Calculated properties

* FrRb2TaO4 (I-42m): HSE06 calculated smallest direct gap 4.834 eV
* TiSnTe4 (#156), biaxially strained by +1.5% in the (0001) plane: r2SCAN+rVV10 (remark: without LO-TO splitting) top zone-centre optical mode 228 cm⁻¹
* Cu3ZnGa2 (#123): N12 mean atomic volume 13.2 Å3/atom
* CdZn4S3Te2 (R3m), at 1 GPa: r2SCAN mean atomic volume 23.8 Å3/atom